{"compound": "SiBi3S6", "space_group": "Cmc21", "system": "Ga substituting for Si, 1 in 4", "method": "PET-OMat-S (machine-learned potential)", "substitution energy [eV]": -0.7}
{"compound": "ordered CdGeP1.5As0.5", "space_group": "C2, #5", "system": "C_{As}, 1 in 4", "method": "MACE-MPA-0 (machine-learned potential)", "substitution energy [eV]": 2.4}
{"compound": "antipolar orthorhombic HfO2", "system": "(010) slab, 5.0 Å film", "method": "DFT-HSE06", "VBM depth below vacuum [eV]": 8.2}
{"compound": "Be2Zn3Se5", "space_group": "R3m, #160", "method": "vdW-DF2", "remark": "doubtful: it includes the strain energy of another functional's geometry", "ΔEf [eV/atom]": -0.7}
{"compound": "NpCl3", "space_group": "P6_3/m, #176", "system": "(0001) slab, 10.5 Å film", "method": "DFT-PBEsol", "remark": "doubtful", "electron work function [eV]": 4.2}
{"compound": "TaIrSi", "space_group": "Pnma, #62", "method": "DFT-r2SCAN", "DOS within ~0.4 eV of EF [states/eV per atom]": 0.266}
{"compound": "Ba5RhAu2", "space_group": "Pbam", "system": "neutral Ba vacancy (next to 2 Rh), 32-atom cell, from the pure elements", "method": "DFT-HSE06", "remark": "doubtful: it includes the strain energy of another functional's geometry", "formation enthalpy [eV]": 1.4}
{"compound": "NbWSSe3", "space_group": "Pmn21", "method": "DFT (LDA)", "DOS within ~0.4 eV of EF [states/eV per atom]": 0.453}